Computed values

Ba2GaN2 (I4/mmm) by r²SCAN -> electric field gradient V$_{zz}$ at the Ga site -22.17 10²¹ V/m², gallium quadrupole asymmetry parameter 0.00, pure quadrupole resonance frequency of ⁶⁹Ga 45.83 MHz, C$_Q$(⁶⁹Ga) 91.67 MHz
Ba$_6$Zn$_2$Ga (Fmmm) by r²SCAN -> electric field gradient V$_{zz}$ at the Ga site -0.20 10²¹ V/m², gallium quadrupole asymmetry parameter 0.54, pure quadrupole resonance frequency of ⁶⁹Ga 0.44 MHz, C$_Q$(⁶⁹Ga) 0.84 MHz